Simulation summary

formula  space group  system  method  remark  result
alpha-magnesium bismuthide  -  electron self-trapping  r2SCAN+rVV10  no self-trapped carrier was found  trapping energy 0.00 eV
Ba2GaNbO6  #225  electron self-trapping  r2SCAN  -  trapping energy 0.55 eV; level below conduction band 1.45 eV; distortion energy 0.90 eV
GeO4Si  #152  electron self-trapping  r2SCAN  -  trapping energy 0.29 eV; level below conduction band 2.52 eV; distortion energy 2.23 eV
chalcopyrite AgGaSe2  I-42d  self-trapped hole  r2SCAN  no self-trapped carrier was found  trapping energy 0.00 eV